Simulation summary

potassium magnesium mercury sulfide K₂MgHg₂S₄ (space group Ibam, orthorhombic) | r²SCAN+rVV10 | formation energy: -1.00 eV per atom
FeAl (iron monoaluminide) (space group Imma, orthorhombic) | r2SCAN | formation energy: -0.24 eV per atom; vs measured: FeAl (B2, Pm-3m): formation enthalpy -50 kJ/mol
CdZn3Sn4N8 (space group P-4m2) | r²SCAN+rVV10 | formation energy: -0.07 eV per atom
TlZr₇Hf₃C₉Sb (space group P3m1, trigonal) | PBEsol | formation energy: -0.86 eV per atom
intermetallic Y₄CuZn₃ (space group Im3̄m, cubic) | r2SCAN | formation energy: -0.34 eV per atom
ruthenium niobium oxide Ru₇Nb₃O₂₀ (space group Pmmn, orthorhombic) | r2SCAN | formation energy: -1.72 eV per atom
Ga(TeO3)(OH) (space group P21/m) | vdW-DF-cx | formation energy: -1.36 eV per atom
intermetallic Li₇MgBi (space group P3m1, trigonal) | r²SCAN+rVV10 | formation energy: -0.27 eV per atom
magnesium mercury indium selenide MgHgIn₄Se₈ (space group Pm, monoclinic) | r²SCAN+rVV10 | formation energy: -0.73 eV per atom
IrPO₄ (space group Cmcm, orthorhombic) | r2SCAN | formation energy: -1.57 eV per atom
gadolinium copper uranium oxide Gd₇Cu₁₆UO₃₂ (space group P2, monoclinic) | r²SCAN+U | formation energy: -1.93 eV per atom
Rb₂HfF₆ (rubidium hexafluorohafnate(IV)) (space group C2/m, monoclinic) | r2SCAN | formation energy: -3.67 eV per atom
Y3CoSi5 (space group P-62m) | r²SCAN+rVV10 | formation energy: -0.58 eV per atom
FeAsO₃ (space group C2/m, monoclinic) | r²SCANh | formation energy: -1.48 eV per atom
NaNd12Te14 (space group Pmma), no spin | r²SCAN+rVV10 | formation energy: -1.66 eV per atom
Ti2TaO2N3 (space group Cmcm) | HSE06 | formation energy: -2.07 eV per atom
Li4Mg24Zn8Hf3O40 (space group P1) | r2SCAN | formation energy: -2.64 eV per atom
TiMn₂Sr₆Ge₃O₁₈ (space group Pmmm, orthorhombic) | r2SCAN | formation energy: -2.67 eV per atom
Bi₂SrB₄O₁₀ (space group P1̄, triclinic) | r2SCAN | formation energy: -2.38 eV per atom
mercury tin selenide HgSn₁₁Se₂₂ (space group P1̄, triclinic) | r²SCAN+rVV10 | formation energy: -0.41 eV per atom
silver iridium oxide Ag₂Ir₂O₇ (space group Fd3̄m, cubic) | r2SCAN | formation energy: -0.60 eV per atom
Li8Ag32IF39 (space group P4) | r2SCAN | formation energy: -1.51 eV per atom
Bi₄Ra₄KCs₃Te₄O₂₄ (space group P4̄2m, tetragonal) | PBEsol | formation energy: -1.67 eV per atom
barium iridium oxide Ba₄Ir₂O₉ (space group P3̄m1, trigonal) | r2SCAN | formation energy: -2.08 eV per atom